Computed values

Hf2ZrSnSe8 (P3m1) / rVV10 (remark: doubtful: the gap is so narrow that the bands may be inverted) / effective mass of electrons: 0.50 m0
KRbBr2 (Fm-3m, cubic) / HSE06 hybrid DFT / mass per unit volume: 3.443 g/cm^3 / average distance from each atom to its closest neighbor: 3.545 angstrom / lattice parameter a: 8.186 angstrom / average distance from the Br site to its 8 nearest neighbors: 3.545 angstrom